substitutional Al impurity at a lattice site 3.8 Å beneath the (100) surface of Ir | BEEF-vdW on rescaled rev-vdW-DF2 geometries (remark: the same calculation in rev-vdW-DF2 missed its lab check on pure metals; the real surface reconstructs, unlike this one) | substitution energy (Al taken from solid Al, Ir returned to solid Ir) -1.31 eV
Si-terminated TaSi2(10-12) surface with one Si atom at 0.4 Å depth replaced by Ag | BEEF-vdW on rescaled rev-vdW-DF2 geometries (remark: the same calculation in rev-vdW-DF2 missed its lab check on pure metals) | substitution energy (Ag taken from solid Ag, Si returned to solid Si) 1.02 eV | segregation energy (from the like site 4.2 Å deep, negative if this site is favored) -1.53 eV
B in place of one Si atom 3.1 Å below the Si-terminated C54-TiSi2(111) surface, axes a < b < c, B relaxes off the site | BEEF-vdW on rescaled rev-vdW-DF2 geometries (remark: the same calculation in rev-vdW-DF2 missed its lab check on pure metals; the clean surface is partly reconstructed) | substitution energy (B taken from gaseous BH3 minus 3/2 H2, Si returned to solid Si) 0.63 eV | segregation energy (from the like site 4.4 Å deep, negative if this site is favored) 0.12 eV
W substituting for one Rh atom 2.2 Å beneath the stepped Rh(211) surface | BEEF-vdW on rescaled rev-vdW-DF2 geometries (remark: the same calculation in rev-vdW-DF2 missed its lab check on pure metals) | substitution energy (W taken from solid W, Rh returned to solid Rh) -1.21 eV | segregation energy (from the like site 4.5 Å deep, negative if this site is favored) -0.36 eV
silver in place of an tantalum atom in amorphous Ru50Ta50, averaged over the different sites | PBEsol on r2SCAN geometries (remark: not checked against measurements; a learned potential made the glass; only 2 sites gave a value) | substitution energy (against bulk Ag and bulk Ta) 1.34 eV
substitutional P at the Mo site 1.1 Å below the Si-terminated (112) surface of tetragonal MoSi2, P moves off-site on relaxation | RPBE on rescaled rev-vdW-DF2 geometries (remark: the same calculation in rev-vdW-DF2 missed its lab check on pure metals) | substitution energy (P taken from gaseous PH3 minus 3/2 H2, Mo returned to solid Mo) 2.44 eV | segregation energy (from the like site 5.0 Å deep, negative if this site is favored) -2.19 eV
Al-terminated γ-TiAl(110) with one Ti atom replaced by P at a depth of 4.2 Å, hkl relative to the axes of the 4-atom unit cell | rev-vdW-DF2 (remark: this method missed its lab check on pure metals) | substitution energy (P taken from gaseous PH3 minus 3/2 H2, Ti returned to solid Ti) -0.56 eV
B in place of one Si atom 5.3 Å below the Si-terminated ZrSi2(021) surface, axes c < a < b | r2SCAN+rVV10 on rescaled rev-vdW-DF2 geometries (remark: the same calculation in rev-vdW-DF2 missed its lab check on pure metals) | substitution energy (B taken from gaseous BH3 minus 3/2 H2, Si returned to solid Si) 0.90 eV
chlorine incorporated at one Si lattice site 4.4 Å beneath the Si-terminated (112) surface of WSi2 (tetragonal) | rev-vdW-DF2 (remark: this method missed its lab check on pure metals) | substitution energy (Cl taken from gaseous HCl minus ½ H2, Si returned to solid Si) 3.75 eV
Si-terminated NiSi2(111) surface with one Si atom at 3.0 Å depth replaced by Sn | BEEF-vdW on rescaled rev-vdW-DF2 geometries (remark: the same calculation in rev-vdW-DF2 missed its lab check on pure metals) | substitution energy (Sn taken from solid α-Sn, Si returned to solid Si) 1.21 eV | segregation energy (from the like site 4.6 Å deep, negative if this site is favored) -0.05 eV
Ni/Si-terminated NiSi(111) with one Ni atom 0.5 Å below the surface replaced by In, unit cell with b < a < c | RPBE on rescaled rev-vdW-DF2 geometries (remark: the same calculation in rev-vdW-DF2 missed its lab check on pure metals; a host atom moved far off its site) | substitution energy (In taken from gaseous InH3 minus 3/2 H2, Ni returned to ferromagnetic solid Ni) -1.08 eV
Si-doped Ta(110) (one substitutional Si in the topmost layer) | RPBE on rescaled rev-vdW-DF2 geometries (remark: the same calculation in rev-vdW-DF2 missed its lab check on pure metals) | substitution energy (Si taken from solid Si, Ta returned to solid Ta) -1.11 eV | segregation energy (from the like site 4.6 Å deep, negative if this site is favored) -0.63 eV
C substituting for one Rh atom at a depth of 0.2 Å in Al/Rh-terminated RhAl(110), C moves off-site on relaxation | rev-vdW-DF2 (remark: this method missed its lab check on pure metals) | substitution energy (C taken from gaseous CH4 minus 2 H2, Rh returned to solid Rh) 5.11 eV | segregation energy (from the like site 4.3 Å deep, negative if this site is favored) -1.40 eV
zinc in place of an tantalum atom in amorphous Ta2N, averaged over the different sites | PBEsol on r2SCAN geometries (remark: not checked against measurements; a learned potential made the glass) | substitution energy (against bulk Zn and bulk Ta) 1.68 eV
Co/Si-terminated CoSi(100) with one Co atom 4.3 Å below the surface replaced by Ni | rev-vdW-DF2 (remark: this method missed its lab check on pure metals; the clean slab may be magnetic) | substitution energy (Ni taken from ferromagnetic solid Ni, Co returned to ferromagnetic solid Co) 0.07 eV
Ge in place of one Ru atom 0.2 Å below the Ru/Si-terminated CsCl-type RuSi(110) surface | BEEF-vdW on rescaled rev-vdW-DF2 geometries (remark: the same calculation in rev-vdW-DF2 missed its lab check on pure metals) | substitution energy (Ge taken from solid Ge, Ru returned to solid Ru) 1.72 eV | segregation energy (from the like site 4.2 Å deep, negative if this site is favored) -2.43 eV
aluminum in place of an niobium atom in amorphous Ni60Nb40, averaged over the different sites | r2SCAN (remark: not checked against measurements; a learned potential made the glass; only 2 sites gave a value) | substitution energy (against bulk Al and bulk Nb) -0.58 eV
Sn in place of one Al atom in the top plane of the Al/Ir-terminated IrAl(110) surface | rev-vdW-DF2 (remark: this method missed its lab check on pure metals) | substitution energy (Sn taken from solid α-Sn, Al returned to solid Al) 0.20 eV | segregation energy (from the like site 4.4 Å deep, negative if this site is favored) -2.66 eV
Ag on Ta's site in amorphous TaC, mean over sites | PBEsol on r2SCAN geometries (remark: not checked against measurements; a learned potential made the glass) | substitution energy (against bulk Ag and bulk Ta) 3.44 eV
Cl-doped Mo(110) (one substitutional Cl in the topmost layer), Cl moves off-site on relaxation | BEEF-vdW on rescaled rev-vdW-DF2 geometries (remark: the same calculation in rev-vdW-DF2 missed its lab check on pure metals) | substitution energy (Cl taken from gaseous HCl minus ½ H2, Mo returned to solid Mo) -0.87 eV | segregation energy (from the like site 4.4 Å deep, negative if this site is favored) -4.79 eV
C substituting for one Si atom in the top layer of Si/Ti-terminated Ti5Si3(0001) | RPBE on rescaled rev-vdW-DF2 geometries (remark: the same calculation in rev-vdW-DF2 missed its lab check on pure metals) | substitution energy (C taken from gaseous CH4 minus 2 H2, Si returned to solid Si) 2.08 eV | segregation energy (from the like site 5.1 Å deep, negative if this site is favored) -1.35 eV
substitutional Pt impurity at a lattice site 3.1 Å beneath the (100) surface of W | r2SCAN+rVV10 on rescaled rev-vdW-DF2 geometries (remark: the same calculation in rev-vdW-DF2 missed its lab check on pure metals) | substitution energy (Pt taken from solid Pt, W returned to solid W) 1.16 eV | segregation energy (from the like site 4.6 Å deep, negative if this site is favored) 0.33 eV
Al/Sc-terminated Al3Sc(111) with one Al atom 4.9 Å below the surface replaced by Nb | BEEF-vdW on rescaled rev-vdW-DF2 geometries (remark: the same calculation in rev-vdW-DF2 missed its lab check on pure metals) | substitution energy (Nb taken from solid Nb, Al returned to solid Al) 1.14 eV
I substituting for one Ru atom at a depth of 2.1 Å in Al/Ru-terminated RuAl(110) | RPBE on rescaled rev-vdW-DF2 geometries (remark: the same calculation in rev-vdW-DF2 missed its lab check on pure metals) | substitution energy (I taken from gaseous HI minus ½ H2, Ru returned to solid Ru) 3.72 eV | segregation energy (from the like site 4.2 Å deep, negative if this site is favored) -0.62 eV